Ti2FeNiIr2Al2 [P-4m2], 193Ir Mössbauer spectrum
functional: r²SCAN
site-averaged isomer shift δ_IS (rel. to Ir metal): 1.29 mm/s